DFT results

| formula | case | theory | net spin on the atom (in its Voronoi cell) [electrons] |
|---|---|---|---|
| diamond cubic elemental silicon | interstitial chromium atom, charge +1, spin 5/2, about Td symmetry, nucleus: Si with 4 Si at 2.36 Å, 6.09 Å from the atom with the most spin, mean of 24 alike | PBEsol on HSE06 geometries | 0.007 |